ZnSrSi2N4 (I-4, No. 82) by PBEsol => lowest optical phonon at the zone centre (negative if imaginary) 142.5 cm⁻¹, mean electronic relative permittivity 5.746, mean lattice thermal conductivity at 300 K 2.593 W/(m K), lattice thermal conductivity across the c axis at 300 K 2.878 W/(m K), lattice thermal conductivity along the c axis at 300 K 2.022 W/(m K), mean lattice thermal conductivity at 300 K with a single isotope of each element 2.607 W/(m K)